Computed values

Within RPBE on r2SCAN geometries, the ISF on (111) in a chemically disordered fcc Ag₀.₉₁₇Mg₀.₀₈₃ alloy (no solute redistribution) (remark: the same calculation in r2SCAN missed its lab check) is found to have a fault energy of 8.2 mJ/m².
The (111) CTB in cubic cadmium(II) telluride (CdTe) in F-43m (twinned by rotation, polarity preserved) was studied in HSE06 on r2SCAN geometries (remark: not checked against measurements), where its fault energy equals 4.6 mJ/m².